Computed values

NaNS3 in R-3c, rhombohedral / PBEsol / ρ_calc 2.416 g/cm³ / mean NN distance 1.906 angstrom / cell length a 6.725 angstrom / mean radius of the first coordination shell around the sulfur site 1.677 angstrom
TaRuRhTi in P4mm, tetragonal / r²SCAN / ρ_calc 11.89 g/cm³ / mean NN distance 2.652 angstrom / cell length a 2.978 angstrom / unit-cell parameter c 6.818 angstrom / average Ti-site bond length (8 nearest neighbors) 2.621 angstrom